Calculated properties

RuAl (110) surface, no adsorbates, etch step CHF3(g) → CHF2 (on 2 Ru) + F (on 1 Al and 1 Ru) (CHF3 breaking its C-F bond), 1.00 nm² cell | r²SCAN+rVV10 (remark: r2SCAN+rVV10's magnetism here may be an artefact) | ΔZPE of activation from the adsorbed state: -0.10 eV | zero-point contribution to the energy of the transition state above the separated reactants: -0.11 eV | ZPE correction to the adsorption energy before reaction: -0.01 eV | zero-point correction to ΔE_r, infinitely separated reactants to product: -0.07 eV
(0001)-oriented wurtzite GaN between short-circuited carbon-terminated TaC(111) electrodes, 8 cation planes thick, rock-salt TaC strained to fit the film, single domain, planes counted from the interface that the polarization points away from | r²SCAN+rVV10 (remark: not checked against measurements; an interface reacted) | local cation–anion polar displacement normal to the interface at cation plane 7: 0.65 angstrom | local cation–anion polar displacement normal to the interface at cation plane 8: 0.66 angstrom
cubic BAs, ruthenium on the boron site, charge +1, no free-carrier scattering, 1e20 defects/cm³ | r²SCAN + T-matrix and Boltzmann transport (remark: this method missed its lab check on dopants that give free carriers) | lattice thermal conductivity at 300 K with defect scattering from the mass difference only: 164 W/(m K) | LTC at 300 K with the defect modelled solely by changes in interatomic force constants: 204 W/(m K)
PhSH adsorbed on bare TiN(100), coverage 0.86 per nm², intact | r²SCAN+rVV10 | deformation energy of the substrate: 0.07 eV | adsorbate deformation energy: 0.01 eV | interaction energy (E_int) of the distorted fragments, adsorbate and surface: -1.28 eV | nonlocal dispersion contribution to the adsorption energy: -0.58 eV
surface reaction RuO(OH)_ads → RuO2_ads + H_ads on single-crystal Ru(10-15) | harmonic transition-state theory on rev-vdW-DF2 (remark: this method missed its lab check on barriers) | log10 k_fwd (s⁻¹) at 200 °C: 6.7 | log10 k_fwd (s⁻¹) at 300 °C: 7.8 | log10 k_fwd (s⁻¹) at 400 °C: 8.6 | log10 of the reverse rate constant in s⁻¹ at 300 °C, per site at unit coverages: 4.4
wurtzite AlN, yttrium on the aluminum site, neutral | r²SCAN | Y-N bond length (3 nearest N atoms): 2.15 angstrom | Y–N bond-stretching stiffness for each of the 3 N atoms closest to Y: 11.6 eV/Å² | 4th shortest Y–N interatomic distance: 2.20 angstrom | spring constant along the line from yttrium to the 4th closest nitrogen atom: 9.1 eV/Å²
amorphous phase of In-Ga-Zn-O with 5:1:6 cation stoichiometry, In atom (neighbours O at 2.11, 2.12, 2.14 and 2.19 Å; nearest metal Zn at 3.08 Å; 1.71 Å from the defect) with the most spin in its sphere at an O vacancy (charge +1; the missing O was bonded to 4 In; nearest metals In at 1.7 Å, In at 2.2 Å, In at 2.3 Å, In at 2.4 Å and Zn at 3.7 Å) | LAK on r²SCAN geometries (remark: a learned potential made the glass; it may ionize in a larger cell; this form is never the stable one in HSE06) | s-orbital spin population in the atom's PAW sphere: 0.083 electrons | p-orbital spin population in the atom's PAW sphere: 0.051 electrons | local d spin magnetization in the PAW sphere: 0.003 electrons
amorphous phase of In-Ga-Zn-O with 3:1:1 cation stoichiometry, O atom (bonded to 3 In; 2.67 Å from the defect) at interstitial H (charge +1; as a hydroxyl; nearest metals In at 2.6 Å, In at 2.6 Å, In at 2.8 Å, In at 2.9 Å and In at 3.1 Å) | r²SCAN (remark: not checked against measurements; a learned potential made the glass; without the cell's charged background, about 0.2 eV higher per unit of positive charge; with the core hole its sign may differ) | O 1s BE shift (initial state only) vs. mean O BE of the defect-free film: -0.31 eV | ΔE_B(O 1s, initial state) with respect to the same site in the defect-free cell: 0.09 eV
Ir(111) surface with a 1/4 ML (2×2) oxygen overlayer in fcc hollow sites, C atom (bonded to 3 F and C; one of 2 alike) of intact adsorbed hexafluoroacetylacetone (enol), coverage 0.98 per nm² | r²SCAN ΔSCF on r²SCAN+rVV10 geometries (remark: its lab check passed, but had no case like this; a bond of the surface opens) | C 1s core-electron binding energy (CEBE) from E_F on a scale anchored to one measured line: 291.46 eV
tausonite (TiSrO3), fluorine on the oxygen site, in the growth that favours it most, with chemical potentials relative to the elements of -5.22 eV for F and -4.68 eV for O | r²SCAN with HSE06 band edges (remark: not checked against measurements) | formation energy E_f of the defect with charge +1 for a Fermi level at the top of the valence band: -3.25 eV | midgap formation energy: -1.58 eV
Sr substituting for Pb at the 180° domain wall on (100) in tetragonal PbTiO3, with a and b clamped to SrTiO3, charge 0, defect at (0, 0, 0) of the non-polar parent's cell, one defect per 65 Å² of wall | HSE06 on r²SCAN+rVV10 geometries (remark: not checked against measurements) | defect–domain-wall binding energy (positive = attractive): 0.134 eV | energy difference between the two domains (absolute value): 0.001 eV
La,Ga-codoped t-Hf0.5Zr0.5O2 (P42/nmc) with 6.25% La and 6.25% Ga on the cation sublattice and 3.12% of O sites vacant for charge compensation, stress-free, one quasi-random Hf14Zr14La2Ga2O62 cell | r²SCAN (remark: not checked against measurements) | smallest pseudocubic lattice constant: 5.106 angstrom | pseudocubic lattice parameter b_pc, with a_pc ≤ b_pc ≤ c_pc: 5.141 angstrom | largest pseudocubic lattice parameter: 5.187 angstrom
initially bare Al(110), after adsorbing 1.1 Br per nm², 0.90 nm² cell | r²SCAN+rVV10 (remark: from a provisional projection) | mean ICOHP of the intact Al–Al back bonds before modification, for surface Al bonded to 1 Br of the added atoms: -2.21 eV | post-modification mean ICOHP of surviving Al-Al back bonds at surface Al bonded to 1 added Br: -1.93 eV
Pt (Fm-3m, #225), substitutional Fe on the Pt site at the maximum of the generalized stacking fault energy (GSFE) curve for 1/6[11-2] slip on the (111) plane | RPBE on r²SCAN geometries (remark: not checked against measurements) | E_seg at the site nearest the fault plane, negative for binding: 0.028 eV | segregation energy at the lowest-energy site near the fault (negative = bound): -0.027 eV
anatase cell of 16 TiO2 units with 1 of its titanium atoms replaced by silicon, stress-free, space group P-4m2 | r²SCAN+rVV10 (remark: not checked against measurements) | O contribution to the valence band maximum: 0.96 | titanium character of the conduction-band-edge states: 0.98
amorphous HfO2 with 6.7 OH/nm², reaction O-H* + Hf(OtBu)4 → O-Hf(OtBu)3* + tBuOH (Hf(OtBu)4 = tetrakis(tert-butoxo)hafnium) at a full inhibitor layer of acetylacetone (enol) (bound by Hacac + OH* → C5H7O2* + H2O; 3.3 per nm²), 1.19 nm² cell | optB88-vdW//r²SCAN+rVV10 (remark: not checked against measurements; from a constrained structure, not a true saddle; one patch of a glass that a learned potential made) | TS energy relative to separated reactants: 3.00 eV | inhibitor-induced shift in transition-state energy (inhibited minus uninhibited surface, each at its best site): 5.05 eV
Ge_S point defect in suspended monolayer 1T-SnS2 | HSE (remark: the same atoms are lower as another defect; a lower bound, as the guest's own compounds aren't counted; not checked against measurements) | E_f (q = 0, Sn-rich, μ_Ge = μ(diamond-structure Ge)): 2.32 eV | E_f (q = 0, S-rich, μ_Ge = μ(diamond-structure Ge)): 3.00 eV
a-Si3N4 with 4.3 NH2/nm² and 4.3 NH/nm², reaction [C2F3O2]* + MoCl5 → Cl* + [C2F3O2]MoCl4 at a full inhibitor layer of CF3COOH (bound by CF3COOH + NH2* → C2O2F3* + NH3; 3.4 per nm²), 1.16 nm² cell | r²SCAN+rVV10 (remark: one patch of a glass that a learned potential made; the slab has a lower form) | Bader net atomic charge of the reacting Si at the saddle point: 3.06 e | Bader net atomic charge of the reacting O at the saddle point: -1.28 e | Bader net atomic charge of the reacting Mo at the saddle point: 2.13 e | Bader net atomic charge of the reacting Cl at the saddle point: -0.53 e
the gas-phase dissociative electron attachment e⁻ + MoCl4(PMe3) → MoCl3(PMe3) + Cl⁻ | r²SCAN-D4//ωB97X-D3(BJ) (remark: not checked against measurements; a ground state's spin is unsure) | thermodynamic energy threshold E_thr at 0 K: -0.05 eV
gas-phase reaction GaCl2(NHEt) → GaHCl2 + HN=CHMe | PBE0-D3(BJ) | magnitude of the imaginary frequency at the transition state: 740 cm^-1 | d_TS(C-H), breaking bond: 1.652 angstrom | d_TS(Ga-N), breaking bond: 1.965 angstrom | TS Ga-H bond distance (bond being made): 1.696 angstrom
aqueous conversion of [Ag(HSO4)(H2O)3] (roughly tetrahedral, singlet, ligand bound by 1 sulfuryl O, protonated at sulfuryl O) to [Ag(HSO4)(H2O)2] (T-shaped, singlet, ligand bound by 1 sulfuryl O, protonated at sulfuryl O), balanced by liquid water; ligand, in any protonation state: sulfate | PBE0-D3(BJ)/SMD//B3LYP-D4 with no outer waters (remark: not checked against measurements) | Gibbs energy change under standard-state conditions at 25 °C: 0.7 kJ/mol
InMe3 adsorbed on chlorinated rutile TiO2(110), with 2.6 terminal Cl and 2.6 bridging Cl per nm², coverage 0.87 per nm², intact | r²SCAN+rVV10 (remark: partly dissociated, with a bond stretched by over 18%; at best metastable, as a reacted form is lower in r2SCAN+rVV10) | deformation energy of the substrate: 1.54 eV | adsorbate deformation energy: 2.43 eV | interaction energy (E_int) of the distorted fragments, adsorbate and surface: -5.33 eV | nonlocal dispersion contribution to the adsorption energy: -0.46 eV
Ni3Si (Pm-3m, #221), boron in an interstitial position, under 1 bar each of B2H6 and H2, if no compound forms | RPBE on rescaled r²SCAN geometries (remark: not checked against measurements) | log₁₀ c_eq (dissolved B atoms per host atom, T = 100 °C): -5.8
orthorhombic antipolar ZrO2 (space group No. 61, Pbca) containing titanium on 6.25% of its cation sites, clamped to the polar phase's (001) plane at 0% biaxial strain, in its own lowest orientation, one quasi-random Zr30Ti2O64 cell | GGA-PBEsol (remark: not checked against measurements) | smallest pseudocubic lattice constant: 5.002 angstrom | pseudocubic lattice parameter b_pc, with a_pc ≤ b_pc ≤ c_pc: 5.030 angstrom | largest pseudocubic lattice parameter: 5.249 angstrom
freestanding rutile-type GeO2 (P42/mnm) nanosheet with (101) faces and a thickness of 2 cation layers, bare | r²SCAN+rVV10 (remark: not checked against measurements; the film left that phase as it relaxed, and what it became depends on the search) | surface excess energy per unit area relative to the parent crystal, averaged over both sides: 1.447 J/m² | excess energy over the rutile-type (P42/mnm) bulk crystal: 1045.7 meV per cation | abs. face-to-face vacuum-level offset: 0.00 eV
the gas-phase reaction AlH3(OMe2) → AlH3 + Me2O | PBE0-D3(BJ) (remark: this method missed its lab check) | bond-breaking enthalpy at 298 K: 95.5 kJ/mol | ΔrS(298 K, 1 bar): 132 J/(mol K)
reaction chain-C6* → CCCCC* + C* on Si-terminated C54-TiSi2(111), chain-C6: a chain of bare carbon atoms | harmonic transition-state theory on r²SCAN+rVV10//rev-vdW-DF2 (remark: the same calculation in rev-vdW-DF2 missed its lab check on barriers; the surface itself rearranges) | log10 k_fwd (s⁻¹) at 200 °C: -0.6 | log10 k_fwd (s⁻¹) at 300 °C: 1.9 | log10 k_fwd (s⁻¹) at 400 °C: 3.7 | log10 of the reverse rate constant in s⁻¹ at 300 °C, per site at unit coverages: -0.9
isolated neutral O–S diatomic system, lowest electronic state found, head-on collision, by centre-of-mass energy | scalar-relativistic LDA (remark: not checked against measurements) | minimum internuclear distance at a collision energy of 1 eV: 1.116 angstrom | minimum internuclear distance at a collision energy of 3 eV: 1.088 angstrom | minimum internuclear distance at a collision energy of 10 eV: 1.018 angstrom | minimum internuclear distance at a collision energy of 30 eV: 0.903 angstrom | minimum internuclear distance at a collision energy of 100 eV: 0.731 angstrom | minimum internuclear distance at a collision energy of 300 eV: 0.525 angstrom
clean Cu(111) surface, H2O adsorbed on a full inhibitor layer of acetic acid (bound by AcOH → C2H3O2* + ½ H2; 6.7 per nm²), 1.48 nm² cell | r²SCAN+rVV10 (remark: includes a rearrangement of the surface) | supercell dipole moment change due to adsorption, positive when the positive end points to the vacuum: 0.07 e Å | work function change ΔΦ on adsorption: -0.08 eV | zero-point vibrational energy correction to E_ads: 0.13 eV | harmonic adsorption entropy at 250 °C and 1 bar: -162 J/(mol K)
Ga2O3 with an amorphous structure, O atom (bonded to 3 Ga; 3.72 Å from the defect) at interstitial H (charge +1; as a hydroxyl; nearest metals Ga at 2.5 Å, Ga at 2.7 Å, Ga at 2.8 Å, Ga at 2.8 Å and Ga at 2.8 Å) | r²SCAN (remark: not checked against measurements; a learned potential made the glass; without the cell's charged background, about 0.2 eV higher per unit of positive charge; with the core hole its sign may differ) | O 1s BE shift (initial state only) vs. mean O BE of the defect-free film: -0.61 eV | ΔE_B(O 1s, initial state) with respect to the same site in the defect-free cell: 0.04 eV
amorphous InGaZnO4 of low density (5.24 g/cm³), In atom (bonded to 5 O; 3.73 Å from the defect) at an O vacancy (charge 0; the missing O was bonded to 2 In and 1 Ga; nearest metals In at 1.7 Å, In at 1.8 Å, Ga at 2.2 Å, Ga at 2.9 Å and In at 3.4 Å) | LAK on r²SCAN geometries (remark: such values missed their lab check, which had only other elements; a learned potential made the glass) | ¹¹⁵In nuclear quadrupole coupling constant (C_Q): -222 MHz
Al-Ta co-doped m-HfO2 (P21/c), 6.25 cat% Al and 6.25 cat% Ta, stress-free, one quasi-random Hf28Al2Ta2O64 cell | GGA-PBEsol (remark: not checked against measurements) | relative energy with respect to the ferroelectric Pca2_1 phase: -61.5 meV per formula unit